{"formula": "perovskite modification of BaTiO3", "case": "(111) film at +2% biaxial strain, space group Cm, pseudocubic axes a ≤ b ≤ c", "xc": "PBEsol", "remark": "not checked against measurements; the cell is polar, so this may be a frozen ferroelectric's response", "point-charge polarization with formal ionic charges [μC/cm²]": 29.1}
{"formula": "the gas-phase ion-pair formation e⁻ + SiF4(PMe3) → SiF4⁻ + PMe3⁺ + e⁻", "xc": "B2GP-PLYP-D3(BJ)//ωB97X-D3(BJ)", "remark": "not checked against measurements", "minimum energy thermochemically required for the reaction at 0 K [eV]": 8.28}
{"formula": "carbon interstitial at the coincident-site interface joining RuAl(110) to the N-terminated TiN(111) face", "case": "most stable site, one solute atom per 1.64 nm², matched at 13:21 surface cells, rotated by 11.3°, TiN strained by 1.7% and -1.2%", "xc": "r2SCAN", "remark": "an idealized interface, with no sites tried inside the TiN", "closest C-Ru separation at the solute atom [Å]": 1.97, "closest C-Al separation at the solute atom [Å]": 1.97, "Bader charge on the C solute atom [e]": -1.58, "Voronoi polyhedral volume of the C solute atom [Å^3]": 8.3}
{"formula": "gas-phase reaction TeMe(tBu) → TeMe + tBu", "xc": "ωB97M-V//PBE0-D3(BJ)", "remark": "spin-orbit coupling is treated only roughly", "enthalpy of bond dissociation at 298 K [kJ/mol]": 191.7, "G(products) − G(reactants) at 298 K and 1 bar [kJ/mol]": 137, "G(products) − G(reactants) at 500 K and 1 bar [kJ/mol]": 100, "G(products) − G(reactants) at 700 K and 1 bar [kJ/mol]": 64}